Simulation summary

missing N atom near the interface of an Al$_2$O$_3$ film on Al$_{0.25}$Ga$_{0.75}$N(0001), 6.1 Å inside Al$_{0.25}$Ga$_{0.75}$N from its N-polar (000$\bar{1}$) interface with Al$_2$O$_3$ (interface 2), bonded to 4 Ga / HSE06 (remark: one site in one model; a metastable level; this method missed its lab check) / vertical charge transition level above the Al$_{0.25}$Ga$_{0.75}$N VBM (charge +2 → +1): 1.99 eV / E$_{relax}$ after vertical transition (+2 → +1): 1.01 eV / vertical charge transition level above the Al$_{0.25}$Ga$_{0.75}$N VBM (charge +1 → +2): 0.06 eV / E$_{relax}$ after vertical transition (+1 → +2): 0.92 eV / mass-weighted displacement ΔQ between charge states +2 and +1: 3.6 amu^½ Å